* LiCu2O3 in Pmmn, #59: DFT (r2SCAN) formation enthalpy -1.08 eV/atom